DFT results

## N_Se point defect in unsupported puckered 2D GeSe
rev-vdW-DF2 results
remark: a carrier spreads over the cell; such values missed their lab check
transition level above valence band (0/-1): 0.32 eV
transition level below conduction band (0/-1): 0.87 eV
transition level relative to the vacuum level (0/-1): -4.39 eV